Computed values

* Bi2 Ca3 Te6 (R-3m, rhombohedral): G₀W₀@r²SCAN, with spin-orbit coupling where it matters, at 300 K DOS mass of holes m_dh from G0W0 quasiparticle bands 1.46 m_e
* Ga4 Ge1 Sb2 Te1 (I-4, tetragonal), start: r²SCAN, carriers: holes: G₀W₀@r²SCAN, with spin-orbit coupling where it matters, at 300 K DOS mass of holes m_dh from G0W0 quasiparticle bands 0.27 m_e
* B20 RuGe (P213): G₀W₀@r²SCAN, with spin-orbit coupling where it matters, at 300 K DOS mass of holes m_dh from G0W0 quasiparticle bands 4.25 m_e
* Cd2Sn3O8 (P4332): G₀W₀@r²SCAN, with spin-orbit coupling where it matters, at 300 K DOS mass of holes m_dh from G0W0 quasiparticle bands 16.96 m_e